Calculated properties

Pt2S3Se (space group Cm) by r2SCAN+D3(BJ) -> E_form -0.50 eV per atom
Fe-Co-Ni compound Fe2CoNi4 (space group No. 139) by PBEsol (remark: doubtful: a reported test of magnetic order or of stability may not show what is said of it) -> magnetic moment 1.26 μ_B/atom
Mg-Sc-Ag-Zn compound Mg2Sc2Ag3Zn (space group No. 115), neutral vacant scandium site, 32-atom supercell by r2SCAN -> near-Fermi-level density of states (DOS, window half-width ≈ 0.4 eV) 0.575 states/eV per atom
Ti-Al-Ga compound Ti8Al3Ga3 (space group No. 12) by HSE06 -> near-Fermi-level density of states (DOS, window half-width ≈ 0.4 eV) 0.396 states/eV per atom, mixing enthalpy with respect to P6/mmm Ti4Al3 and P6/mmm Ti4Ga3 -9.910 meV/atom
Fe-Co-Sn compound FeCoSn4 (space group No. 97), (100) facet, 12.6 Å slab by r2SCAN -> theoretical Eg 0.00 eV
rock-salt TiC (space group Fm-3m), Na substituting for Ti, 1 in 16 by HSE06 -> substitution energy 8.83 eV
Ta-V-Nb compound Ta3V3Nb (space group No. 148) by PET-OMat-S (machine-learned potential) -> average volume per atom 16.3 Å3/atom
Al1 B3 P4 (space group No. 160), neutral antisite boron on the phosphorus sublattice (site 3 of 4), 32-atom supercell, elemental reference states by PET-OMAD-S+D3(BJ) (machine-learned potential) -> E_f 0.86 eV
scandium platinum selenide (Sc6PtSe5) (space group No. 12), (010) facet, 17.2 Å slab by r2SCAN -> mean nearest-neighbour (NN) spacing 2.640 Å, separation of the film's two opposite outermost atomic planes 15.79 Å, smallest interatomic separation 2.487 Å
Ir-Rh compound Ir3Rh (space group No. 221), (111) facet, 13.2 Å slab by PET-MAD-S 1.6 (machine-learned potential) -> γ_surf 2.44 J m⁻²
niobium cobalt phosphide (NbCoP) (space group No. 189), (10-10) facet, 20.8 Å slab by r2SCAN -> theoretical Eg 0.00 eV
indium gallium sulfide (InGaS2) (space group No. 186), neutral antisite gallium on the indium sublattice, 32-atom supercell by HSEsol -> theoretical maximum gap around the Fermi energy 1.915 eV, theoretical energy gap between occupied and unoccupied states 1.915 eV
scheelite-type YVO4, yttrium-site bismuth, 12.5% Bi substitution by HISS -> theoretical maximum gap around the Fermi energy 4.616 eV, theoretical energy gap between occupied and unoccupied states 4.616 eV [measured: undoped YVO4 (I41/amd): band gap = 3.7 eV (host lattice of activated phosphor)]
titanium aluminum gallium carbide (Ti6AlGaC) (space group No. 216) by r2SCAN -> magnetic moment 0.27 μ_B/atom
Ba2SmCu3O6 (space group P4/mmm) by MGGAC -> near-Fermi-level density of states (DOS, window half-width ≈ 0.4 eV) 0.525 states/eV per atom, spin polarization near EF 43.70 %, maximum atom-resolved spin moment 4.883 μ_B
As1 N5 Ta1 Zr5 (space group No. 8), short dopant–dopant distance by r2SCAN+SOC -> near-Fermi-level density of states (DOS, window half-width ≈ 0.4 eV) 0.325 states/eV per atom